Calculated properties

According to r2SCAN+rVV10, the band of the bend of OH bonded to Si (the higher in wavenumber of 2 such; one mode per cell) at the reacting site after the step Al-O-H* + Hf(NMe2)4 → Al-O-Hf(NMe2)3* + HNMe2 (earlier: AlMe3 monomer binds at O-H and loses Me as CH4, then H2O replaces the grafted group's Me with OH, releasing CH4 (twice)) on (101) surface of α-cristobalite SiO2 with 4.9 Q³ silanols/nm² (1.6 nm² supercell) (remark: not checked against measurements; the product may have lower forms) has an infrared intensity (per cell, field normal to the surface) of 8.1 km/mol.
At the rev-vdW-DF2 level, the band of the free N-H stretch of hydrogen-bonded NH2 bonded to Si (the higher in wavenumber of 2 such; one mode per cell) at the reacting site before the step N-H* + N-Hf(NH2)3* → (N)2Hf(NH2)2* + NH3 (earlier: HfCl4 binds at N-H and loses Cl as HCl, then NH3 replaces the grafted group's Cl with NH2, releasing HCl (three times)) on β-Si3N4(0001) with 6.0 NH2 and 6.0 NH per nm² (1.5 nm² cell) (remark: not checked against measurements) shows an infrared intensity (per cell, field normal to the surface) of 0.9 km/mol.
According to PBEsol, the band of the scissor of GeH2 bonded to two Ge (mixed with the scissor of GeH2 bonded to Ge; one mode per cell) at the reacting site after the step Ge2H6(g) → Ge2H5* + H* (at neighbouring atoms of two dimers in one row (bare Si and bare Ge)) on clean Si(001)-(2×1) surface (2.4 nm² supercell) (remark: not checked against measurements; the product may have lower forms) has an infrared intensity (per cell, field normal to the surface) of 36 km/mol.
At the PBEsol level, the band of the rock of CH3 bonded to three Ru (the higher in wavenumber of 2 such; one mode per cell) at the reacting site after the step InMe3 → InMe2* + Me* on bare Ru(0001) (1.0 nm² cell) (remark: not checked against measurements; the product may have lower forms) shows an infrared intensity (per cell, field normal to the surface) of 0.1 km/mol.